Computed values

Formula & Space group & Case & Functional & Remark & Defect formation energy [eV] \\
\hline
hexagonal LaCoNi & No. 187 & neutral Co$_{La}$, relative to the pure elements, supercell of 24 atoms & r2SCAN & doubtful: it includes the strain energy of another functional's geometry & 2.6 \\